PET-OMAD-S (machine-learned potential) run on ZrHf5Mg3N3 (space group Cm, #8) (remark: doubtful) finished: mixing enthalpy with respect to C2/m MgZr2N and C2/m MgHf2N = -0.064 meV atom⁻¹
OFR2 run on Zr2Hf4Mg3N3 (space group P-1, #2) (remark: doubtful: it includes the strain energy of another functional's geometry) finished: mixing enthalpy with respect to C2/m MgZr2N and C2/m MgHf2N = -1.623 meV atom⁻¹